DFT results

Calculations on ZrSc5GaTe2 (space group Amm2) with PET-OMat-S (machine-learned potential) yield a formation energy of -0.7 eV per atom.